{"compound": "amorphous Al2O3 on amorphous InGaZnO4", "system": "In atom (bonded to 4 O at 2.03 to 2.17 Å; 3.7 Å from the defect's centre; 0.5 Å into the amorphous InGaZnO4 from the interface) at an O vacancy with added N (charge +5; 3.5 Å into the amorphous InGaZnO4 from the interface) in a stack", "method": "hybrid DFT (HSE06)", "remark": "one small model of the interface; includes a wider rearrangement of the stack; an unsure alignment; atoms move off their sites; the defect has rebonded away from its first site", "q_IAO(In) in the ground state [e]": 1.28}
{"compound": "amorphous HfO2 on amorphous InGa3Zn2O8", "system": "In atom (bonded to 5 O at 2.04 to 2.34 Å; 2.9 Å from the defect's centre; 3.6 Å into the amorphous InGa3Zn2O8 from the interface) at C on O's site with added H (charge +7; 2.9 Å into the amorphous InGa3Zn2O8 from the interface) in a stack", "method": "hybrid DFT (HSE06)", "remark": "one small model of the interface; includes a wider rearrangement of the stack; an unsure alignment; atoms move off their sites", "q_IAO(In) in the ground state [e]": 1.25}
{"compound": "amorphous HfO2 on an amorphous In3GaZn2O8 substrate", "system": "In atom (bonded to 5 O at 2.05 to 2.25 Å; 2.4 Å from the defect's centre; 4.4 Å into the amorphous In3GaZn2O8 from the interface) at interstitial H (charge +1; 6.2 Å into the amorphous In3GaZn2O8 from the interface) in a stack", "method": "hybrid DFT (HSE06)", "remark": "one small model of the interface", "q_IAO(In) in the ground state [e]": 1.22}
{"compound": "amorphous Al2O3 on an amorphous In3GaZn2O8 substrate", "system": "In atom (bonded to 5 O at 2.06 to 2.34 Å; 5.3 Å from the defect's centre; 7.0 Å into the amorphous In3GaZn2O8 from the other interface) at an O vacancy with added N (charge +4; spin moment 1 μB; 6.9 Å into the amorphous In3GaZn2O8 from the interface) in a stack", "method": "hybrid DFT (HSE06)", "remark": "one small model of the interface; includes a wider rearrangement of the stack; an unsure alignment; atoms move off their sites", "q_IAO(In) in the ground state [e]": 1.17}